First-principles data

Crystal	Theory	Remark	log₁₀ of the forward rate constant k_f (s⁻¹) at 200 °C	log₁₀ of the forward rate constant k_f (s⁻¹) at 300 °C	log₁₀ of the forward rate constant k_f (s⁻¹) at 400 °C
the reaction MoH2Cp2* → MoH2(Cp)* + (Cp)* on Mo(111)	harmonic transition-state theory on RPBE//rev-vdW-DF2	an adsorbate's ring lies on the surface, and has nearly left its metal; the barrier may be far too high, as the path may not begin at the reactant's lowest pose; it probably has a faster way to split; no saddle, as the path falls straight to the products	1.4	3.6	5.1